DFT results

* cobalt monosilicide (CoSi) [P2<sub>1</sub>3], H bound to the Co vacancy, H next to 2 Co and 1 Si: PBEsol on rescaled r²SCAN geometries (remark: not checked against measurements) binding energy E<sub>b</sub> between the vacancy and the H interstitial (zero-point vibrations omitted, positive if binding is favourable) 0.24 eV, trapping energy of interstitial hydrogen at the vacancy (positive if trapping is favourable, including r2SCAN zero-point energy) 0.26 eV